DFT results

When the band of the rock of NH2 bonded to Hf and Si (one mode per cell) at the reacting site after the step N-H* + HfCl4 → N-HfCl3* + HCl on Si(100)-2×1 saturated with one NH$_2$ and one H per dimer (NH$_2$ groups aligned on one side of the row) (1.2 nm² cell) is calculated with rev-vdW-DF2 (remark: the product may have lower forms), the harmonic wavenumber is 561 cm-1. We ran rev-vdW-DF2 on the band of the antisymmetric deformation of CH3 bonded to N (the higher in wavenumber of 2 such; 2 modes per cell) at the reacting site after the step O-H* + O-Hf(NEtMe)3* → (O)2Hf(NEtMe)2* + HNEtMe (earlier: Hf(NEtMe)4 binds at O-H and loses NEtMe as HNEtMe) on amorphous SiO$_2$ with 4.1 OH/nm² (1.5 nm² cell) (remark: such values missed their lab check in r2SCAN+rVV10; one small patch, and a learned potential made the glass; the product may have lower forms) and found that its harmonic wavenumber (intensity-weighted mean) is 1456 cm-1.